First-principles data

Crystal	Symmetry	System	Method	Remark	Result
trigonal Se	P3221	I substituting for Se, 1 in 27	PBE+D2	-	computed energy of the lowest unoccupied state relative to the highest occupied state 0.000 eV
W₂S₃Se	C2/m, no. 12	W-site Bi (next to 4 S and 2 Se), 1 in 8	PBE+D3(BJ)	-	computed energy of the lowest unoccupied state relative to the highest occupied state 0.000 eV
InGaAs₂	Amm2, no. 38	neutral vacancy on the Ga sublattice (site 2 of 2), 32-atom cell	vdW-DF-cx	-	computed energy of the lowest unoccupied state relative to the highest occupied state 0.000 eV
Al5P3Sb2	R3m	neutral Sb vacancy (site 1 of 2), 40-atom cell	WC	doubtful: the moment doesn't fit the electron count, so bands are partly filled on this k-mesh	computed energy of the lowest unoccupied state relative to the highest occupied state 0.000 eV
zinc-blende CdSe	F-43m	neutral Cd interstitial, 32-atom cell	AM05	-	computed energy of the lowest unoccupied state relative to the highest occupied state 0.533 eV
Sr₂NiTeO₆	I4/m, no. 87	neutral H in an interstitial position, 30-atom cell	PBE	-	computed energy of the lowest unoccupied state relative to the highest occupied state 0.000 eV
Ba₂CoO₄	Pnma, no. 62	Co-site Pt, 1 in 4	HSE06	not the ground state	computed energy of the lowest unoccupied state relative to the highest occupied state 0.000 eV; total spin magnetic moment of the cell 13 μ_B; max. atomic spin moment m_s 3.039 μ_B
Ga₃AlN₂P₂	P3m1, no. 156	N-site S (next to 3 Al and 1 Ga), 1 in 8	PBEsol	-	computed energy of the lowest unoccupied state relative to the highest occupied state 0.000 eV
marcasite-type ruthenium diantimonide	Pnnm, no. 58	neutral vacancy on the Sb sublattice, under -2.4% of biaxial strain in the (001) plane, 24-atom cell	PBEsol	-	computed energy of the lowest unoccupied state relative to the highest occupied state 0.000 eV
InGa3Al2N6	P3m1	Ge substituting for N (site 3 of 6), 1 in 18	HSE06+D3(BJ)	-	computed energy of the lowest unoccupied state relative to the highest occupied state 0.000 eV
MoSTe	P-3m1	neutral Mo vacancy, under -0.8% of biaxial strain in the (0001) plane (on the ordered crystal's own axes), 24-atom cell	SCAN	-	computed energy of the lowest unoccupied state relative to the highest occupied state 0.000 eV
CdZn5O6	P3m1	Y substituting for Zn (site 2 of 5), 1 in 15	PBEsol	-	computed energy of the lowest unoccupied state relative to the highest occupied state 0.000 eV